{"compound": "SiO2/4H-SiC(11-20)", "system": "O atom (bonded to 3 Si at 1.76 to 1.86 Å; 3.6 Å from the defect's centre; 3.5 Å into the amorphous SiO2 from the interface) at an O vacancy (charge +2; 2.0 Å into the amorphous SiO2 from the interface) in a stack", "method": "PBEsol ΔSCF on HSE06 geometries", "remark": "atoms' shifts narrowly missed their lab check; one small model of the interface; atoms move off their sites; a final state kept from drawing electrons into an empty level", "O 1s binding energy shift with respect to the same atom without the defect [eV]": 2.67, "initial-state part of the defect-induced O 1s BE shift (same atom, with vs. without the defect) [eV]": 3.58, "final-state contribution to the O 1s core-level shift relative to the same atom without the defect [eV]": -0.91}
{"compound": "hydroxylated α-Al2O3(0001) slab carrying 15.3 bridging OH groups per square nanometer of surface", "system": "O atom (in C5CrO5; bonded to C; 2.7 Å above the adsorbate-free surface's top heavy atom; one of 4 alike) of the adsorbed product of the step Cr(CO)6 → Cr(CO)5* + CO, surface coverage 0.73 nm⁻²", "method": "HSE06 ΔSCF on r²SCAN+rVV10 geometries", "remark": "its lab check passed, but had no case like this; the product may have lower forms", "binding energy E_b of the oxygen 1s level with respect to the vacuum level of the surface without adsorbates (calibrated to one measured line) [eV]": 537.86, "O 1s chemical shift referenced to the substrate's own O 1s line [eV]": 3.71}
{"compound": "antipolar orthorhombic (Pbca) ZrO2 with Zn on 3.12% of the cation sites and Mo on 3.12% of the cation sites", "system": "stress-free, one quasi-random Zr30ZnMoO64 cell", "method": "r²SCAN", "remark": "not checked against measurements", "energy relative to the polar orthorhombic Pca2_1 phase [meV per formula unit]": -7.7}
{"compound": "cubic yttrium oxide", "system": "N_O-N_O, charge +3, spin 1/2, about C1 symmetry, nucleus: O with 4 Y at 2.28 to 2.31 Å, 3.66 Å from the atom with the most spin", "method": "r²SCAN on HSE06 geometries", "remark": "in a test radical the isotropic part was over 25% off the all-electron value", "isotropic ¹⁷O hyperfine constant A_iso [MHz]": -4.83, "A_dip(¹⁷O) (A∥ = A_iso + 2A_dip) [MHz]": -2.80}
{"compound": "a Si vacancy with added H near the interface of Si3N4 on Si(001)", "system": "3.8 Å into the Si from interface 1", "method": "HISS", "remark": "one site in one model; one charge is only metastable; a broken-symmetry spin state; the same calculation in HSE06 missed its lab check", "ε(-1/-2) − E_VBM, Si [eV]": 1.45}
{"compound": "reaction of aqueous HF plus H3O⁺ that breaks the Ge–N bond in a GeF3-NHGe(OH)3 cluster representing the oxidized surface of germanium nitride", "system": "1 M pre-complexed etchant, +3 explicit H2O, associative route", "method": "ωB97M-V/SMD//B3LYP-D4", "remark": "this method missed its lab check", "Gibbs energy ΔG of the post-reactive complex relative to the reactants at infinite separation (25 °C) [kJ/mol]": -65.7}
{"compound": "amorphous Al3V", "system": "melt-quenched, begun with parallel moments", "method": "GGA-PBEsol", "remark": "a learned potential made the glass", "mass density [g/cm3]": 3.53, "volume change from the I4/mmm crystal with as many atoms (uncertain by 0.5 points or more) [%]": 7.6}
{"compound": "SiHI2* dissociation into SiI2* and H* on Si-terminated Mo3Si(110) with 14.8 preadsorbed F atoms per nm²", "system": "1.35 nm² surface supercell", "method": "optB88-vdW//rev-vdW-DF2", "remark": "not checked against measurements; the surface itself rearranges; the layer rearranges into a higher form than its reference, and a lower one may exist; the layer rearranges into a lower form than its reference; the layer has a lower arrangement that the search missed; may include a further rebuilding of the surface", "reaction energy with each species adsorbed separately [eV]": -0.36}
{"compound": "second transition state in the aqueous cleavage of the B-O bond of BF2-OSi(OH)3 (a cluster model of borosilicate glass) by HO2⁻ (keeping its O-O bond)", "system": "3 further explicit waters, etchant at 1 mol/L, associative path; at this point: H transfer", "method": "B3LYP-D4/C-PCM", "d(B–O) for the bond to the leaving group [Å]": 1.499, "imag. freq. (abs. value) [1/cm]": 474}
{"compound": "Ru(acac)2(CO)2 adsorbed on Al-terminated RuAl(100) precovered with 22.3 Ru per nm²", "system": "1.61 nm² cell, acac: acetylacetonate", "method": "RPBE//rev-vdW-DF2", "remark": "the same calculation in rev-vdW-DF2 missed its lab check on clean surfaces; the program warned about an electronic state; the search may have missed a lower arrangement of the layer; it binds differently on the clean surface", "ΔE_ads relative to the clean surface (positive = weaker adsorption) [eV]": 0.49}
{"compound": "wurtzite AlN", "space_group": "P63mc", "system": "Ru on Al's site, charge -2, 3 unpaired electrons", "method": "GGA-PBEsol", "nearest-neighbor Ru–N distance [Å]": 2.11, "bond-stretching force constant k between Ru and its nearest N neighbor [eV/Å²]": 6.4, "distance from Ru to each of its 2nd to 4th closest N neighbours [Å]": 2.18, "k_stretch(Ru–N) for the 2nd–4th closest N atoms to Ru [eV/Å²]": 5.1}
{"compound": "amorphous In-Zn oxide (In:Zn = 5:1)", "system": "O atom (bonded to 4 In; 2.46 Å from the defect) at interstitial H (charge -1; as H on metal; nearest metals In at 1.8 Å, In at 2.3 Å, In at 2.5 Å, In at 3.1 Å and In at 3.1 Å)", "method": "LAK on r²SCAN geometries", "remark": "such values missed their lab check; a learned potential made the glass; usually not the lowest form at this charge; includes a lasting rearrangement of the glass", "¹⁷O QCC (C_Q) [MHz]": 3.83}
{"compound": "Mo atom dissolved interstitially in amorphous Sc2O3", "system": "charge state q = 0, lowest-energy site per supercell, averaged over supercells", "method": "r²SCAN", "remark": "this method missed its lab check; a learned potential made the glass", "nearest-neighbour distance from Mo [Å]": 2.05}
{"compound": "SnO2 (amorphous)", "system": "reaction Sn-O + H2O → Sn-OH + H-O of one molecule with one Sn-O bond, for one 2.05 Å Sn–O bond chosen for its low-energy transition state, attacked Sn coordinated by 5 O, leaving O by 3 Sn, Sn–O–Sn angles 106° and 126° to that bond", "method": "rev-vdW-DF2 on r²SCAN+rVV10 geometries", "remark": "barely checked against measurements; a learned potential made the glass; other bonds change too; probably about 0.2 eV too low, to judge by coupled cluster on molecules; the search is unsure in glasses with a metal; the attacked bond doesn't fully break", "ΔE‡ (relative to the separated gas molecule and glass) [eV]": -0.32}
{"compound": "reaction Al(CH3CH(CH2)CH3)(EtCp)* → Al(EtCp)* + CH3CH(CH2)CH3* on Al-terminated Ni2Al3(10-11)", "method": "RPBE//rev-vdW-DF2", "remark": "this method puts whole depositions too far uphill; an adsorbate's ring lies on the surface, and has nearly left its metal", "reaction energy with each species adsorbed separately [eV]": -0.89}
{"compound": "amorphous In-Ga-Zn-O (In:Ga:Zn = 2:1:3)", "system": "In atom (neighbours O at 2.01, 2.09, 2.09 and 2.11 Å; nearest metal In at 3.11 Å; 2.25 Å from the defect) at an O vacancy (charge +2; the missing O was bonded to 2 In and 2 Zn; nearest metals Zn at 2.1 Å, In at 2.3 Å, In at 2.3 Å, Zn at 2.4 Å and Zn at 3.5 Å)", "method": "HSE06 ΔSCF on r²SCAN geometries", "remark": "not checked against measurements; a learned potential made the glass; without the cell's charged background, about 0.2 eV higher per unit of positive charge", "In 3d BE shift vs. mean In BE of the defect-free film [eV]": 0.60}
{"compound": "TaCl5 on freestanding 1L-WS2", "system": "0.72 intact molecules per nm²", "method": "r²SCAN+rVV10", "remark": "not checked against measurements", "binding energy to the surface (negative if bound) [eV]": -0.45}
{"compound": "A-lanthanum oxide", "system": "Y_La-N_O, charge state -1, at the O site with 6 La neighbors at 2.73 Å", "method": "r²SCAN", "atoms-in-molecules (AIM) charge of one lanthanum atom 4.1 Å from the defect's center [e]": 2.05, "atoms-in-molecules (AIM) charge of one oxygen atom 4.3 Å from the defect's center [e]": -1.37, "atoms-in-molecules (AIM) charge of one lanthanum atom 4.3 Å from the defect's center [e]": 2.08, "atoms-in-molecules (AIM) charge of one oxygen atom 5.1 Å from the defect's center [e]": -1.37}
{"compound": "hafnon (hafnium silicate)", "system": "V_O-Ti_Hf, net charge +2 e", "method": "r²SCAN", "remark": "such values missed their lab check", "initial-state O 1s core-level binding energy shift relative to the pristine crystal for an atom 3.9 Å from the defect center [eV]": 0.78, "initial-state O 1s core-level binding energy shift relative to the pristine crystal for an atom 5.2 Å from the defect center [eV]": 1.55}
{"compound": "ordered Hf0.5Zr0.5O2", "space_group": "No. 65", "system": "Gd_Zr defect", "method": "r²SCAN with HSE06 band edges", "remark": "this method missed its lab check", "most positive stable charge state [e]": 1}
{"compound": "V_O–2H complex near the Al2O3/4H-SiC(0001) interface", "system": "0.8 Å into the amorphous Al2O3 from interface 1, the Si face (0001) of 4H-SiC against Al2O3", "method": "HSE", "remark": "one site in one model; this method missed its lab check", "+2/0 trap level above the valence band edge of 4H-SiC [eV]": 1.85}
{"compound": "a-InGaZnO4", "system": "O atom (neighbours Zn at 1.93 Å (which has 5 O), In at 2.09 Å (5 O), In at 2.12 Å (4 O), Zn at 2.36 Å (4 O); 4.39 Å from the defect) at an O vacancy holding one H (charge 0; as H on metal; the missing O was bonded to 3 In; nearest metals In at 2.0 Å, In at 2.2 Å, In at 2.3 Å, Zn at 3.1 Å and In at 3.1 Å)", "method": "HSE06 on r²SCAN geometries", "remark": "not checked against measurements; a learned potential made the glass; the structure isn't a minimum in HSE06; it may ionize in a larger cell; this form is never the stable one in HSE06", "¹⁷O a_iso [MHz]": -59.0, "¹⁷O HFC tensor principal value of least magnitude [MHz]": -48.5, "intermediate-magnitude ¹⁷O A-tensor principal component [MHz]": -48.7, "principal value of A(¹⁷O) with the largest magnitude [MHz]": -79.7}
{"compound": "aqueous Si(OSiH3)2F-OSiH3 + F⁻ reaction (Si–O cleavage, SiO2 cluster model)", "system": "microsolvated by 3 extra waters, 1 mol/L etchant, associative route", "method": "r²SCAN-D4/SMD//B3LYP-D4", "remark": "this method missed its lab check", "G_rel of the intermediate (adduct, 25 °C, separated reactants as reference) [kJ/mol]": 1.7}
{"compound": "monoclinic hafnium oxide", "system": "Os_Hf defect, charge +3, spin 1/2, about C1 symmetry, nucleus: Hf with 7 O at 2.03 to 2.27 Å, 3.46 Å from the atom with the most spin", "method": "HSE", "spin-up minus spin-down electron count in the atom's Voronoi cell [electrons]": 0.005, "integrated p spin density inside the atomic PAW sphere [electrons]": 0.001, "d-orbital spin population in the atom's PAW sphere [electrons]": 0.003}
{"compound": "zircon-type ZrSiO4", "system": "V_O-V_O, q = +1, S = 1/2, approximately C_2v symmetry", "method": "HSE", "sum of O atomic spin populations [electrons]": 0.27, "sum of Si atomic spin populations [electrons]": 0.37, "sum of Zr atomic spin populations [electrons]": 0.37}
{"compound": "Cu atom migration along the coincidence-matched Al(111)/TiN(111) heterointerface with Ti-terminated TiN", "system": "coincidence-site match of 13:12 surface cells, θ = 16.1°, TiN strain -1.7%, -1.7%", "method": "GGA-PBEsol", "remark": "the same calculation in r2SCAN missed its lab check; an idealized interface", "E_seg relative to the most stable bulk Al site (negative = bound) [eV]": -0.16}
{"compound": "one Sc atom on free-standing monolayer 1T-PtS2 with one S vacancy in the upper face", "method": "r²SCAN+rVV10", "remark": "this method missed its lab check; at its deepest site the atom has taken the place of one Pt, which it pushed off; a lower state that displaces an atom of the sheet isn't counted", "E_bind at the most favourable binding site, free-atom reference, positive when bound [eV]": 6.27, "energy relative to bulk Sc at its deepest site [eV]": -2.08, "relative energy of the deepest site (zero: adatom on pristine sheet) [eV]": -1.68}
{"compound": "substitutionally Ce-doped Zn2SnO4 (P4122) (12.5% of Sn sites, 1.5×10²¹ cm⁻³)", "system": "periodically repeated neutral dopants, lattice constants fixed at the undoped r2SCAN values, no SOC", "method": "LAK on r²SCAN geometries", "remark": "not checked against measurements", "number of free carriers each dopant contributes to the host bands": 0.00}
{"compound": "the reaction CH2NH* → CH2N* + H* on Al-terminated D023-ZrAl3(110)", "method": "rev-vdW-DF2", "remark": "not checked against measurements", "reaction energy with each species adsorbed separately [eV]": -0.49}
{"compound": "N2H4* → NH2NH* + H* on Ir(111) precovered with 2.9 PF3/nm²", "system": "1.03 nm² surface supercell", "method": "harmonic transition-state theory on r²SCAN+rVV10//rev-vdW-DF2", "remark": "the same calculation in rev-vdW-DF2 missed its lab check on clean surfaces' barriers; any barrier to entering the layer is left out", "log10 of the reactive sticking coefficient at 300 °C, neglecting site blocking by the layer": 0.0}
{"compound": "6-atom gold cluster on the bare (110) surface of rutile TiO2", "system": "lowest-energy flat-lying configuration", "method": "r²SCAN+rVV10", "remark": "depends on the slab's thickness", "shortest intracluster Au–Au distance [Å]": 2.53, "shortest interatomic distance to O in the surface [Å]": 2.26, "cluster net charge from Bader analysis [e]": 0.13, "total Hirshfeld spin moment of the cluster [μ_B]": 0.0, "cluster/support interaction energy with the isolated cluster kept at its adsorbed geometry (positive for attraction) [eV]": 4.99}
{"compound": "InAlP2", "space_group": "P-4m2", "system": "Ce on In's site", "method": "HSE", "remark": "not checked against measurements", "sole stable charge state [e]": 0.00}